Calculated properties

Task: estimate the r2SCAN meta-GGA result for Rb4Mg4Bi3As in I4mm.
Answer: energy of mixing ΔE_mix (reference states: RbMgAs and RbMgBi, both in space group P4/nmm) 13.71 meV per atom